Simulation summary

We ran r²SCAN+D3(BJ) on Ta2RuCu (Cmmm) and found that its formation energy is -0.10 eV/atom.